DFT results

| Compound | Space group | System | Method | Remark | γ_surf [J m-2] |
|---|---|---|---|---|---|
| FePd4(110) slab | I4/m | 8.6 Å thick | optPBE-vdW | doubtful: it includes the strain energy of another functional's geometry | 1.76 |